Simulation summary

We ran RPBE//rev-vdW-DF2 on the reaction CH3OH* → CH2OH* + H* on Ru(0001) precovered with 2.0 CH2CHCHCH2 per nm² (1.02 nm² cell) (remark: any barrier to entering the layer is left out) and found that its E<sub>TS</sub> − E(gas-phase reactant) is 1.06 eV.
We ran rev-vdW-DF2 on Ir(CH<sub>2</sub>CHCH<sub>2</sub>)<sub>3</sub>* dissociation to Ir(CH<sub>2</sub>CHCH<sub>2</sub>)<sub>2</sub>(CH<sub>2</sub>CHCH)* + H* on O/Ir(111) with 7.4 O atoms/nm² (1.61 nm² of surface per periodic cell) (remark: this method missed its lab check on clean surfaces' barriers; the barrier may be too low, as DFT didn't follow the whole path; any barrier to entering the layer is left out) and found that its E<sub>TS</sub> − E(gas-phase reactant) is -0.41 eV.